Calculations on an orthorhombic FeNiB2(100) slab (space group Pmn21, No. 31) (t_film = 7.7 Å) with DFT-PBE (remark: doubtful) yield an average nearest-neighbor distance of 1.940 Å, a geometric slab thickness excluding atomic radii of 6.185 Å and a minimum atomic pair distance r_min of 1.789 Å.
Calculations on a body-centered tetragonal zinc oxide(100) slab (t_film = 5.5 Å) with DFT-PBEsol yield an average nearest-neighbor distance of 1.866 Å, a geometric slab thickness excluding atomic radii of 3.111 Å and a minimum atomic pair distance r_min of 1.851 Å.
Calculations on the (010) surface of RhSi (space group P21/c) (9.2 Å film) with DFT-PBE yield an average nearest-neighbor distance of 2.390 Å, a geometric slab thickness excluding atomic radii of 7.515 Å and a minimum atomic pair distance r_min of 2.332 Å.
Calculations on a monoclinic Li3AlGa2O6(100) slab (space group C2/m, No. 12) (t_film = 8.4 Å) with DFT-PBEsol yield an average nearest-neighbor distance of 1.854 Å, a geometric slab thickness excluding atomic radii of 7.109 Å and a minimum atomic pair distance r_min of 1.760 Å.
Calculations on the (111) surface of PbF2 (space group Fm-3m) (10.2 Å film) with DFT-PBEsol yield an average nearest-neighbor distance of 2.482 Å, a geometric slab thickness excluding atomic radii of 8.132 Å and a minimum atomic pair distance r_min of 2.471 Å.
With DFT (LDA), we obtain for a monoclinic Si2GeN4(010) slab (space group P21/m, No. 11) (t_film = 5.9 Å) an average nearest-neighbor distance of 1.682 Å, a geometric slab thickness excluding atomic radii of 4.921 Å and a minimum atomic pair distance r_min of 1.607 Å.
Calculations on a MnP-type palladium monogermanide(001) slab (space group Pnma, No. 62) (t_film = 12.4 Å) with DFT-PBEsol yield an average nearest-neighbor distance of 2.485 Å, a geometric slab thickness excluding atomic radii of 11.26 Å and a minimum atomic pair distance r_min of 2.471 Å.
With DFT-PBE, we obtain for a monoclinic HfVO4(010) slab (space group Pc, No. 7) (t_film = 4.9 Å) an average nearest-neighbor distance of 1.880 Å, a geometric slab thickness excluding atomic radii of 4.184 Å and a minimum atomic pair distance r_min of 1.788 Å.